DFT results

LDA run on monoclinic ordered Sn₀.₃₇₅Ge₀.₀₆₂₅Si₀.₅₆₂₅ (Cm), B(Si) (site 8 of 9), 1 out of 27 (remark: doubtful: it includes the strain energy of another functional's geometry) finished: substitution energy = 1.1 eV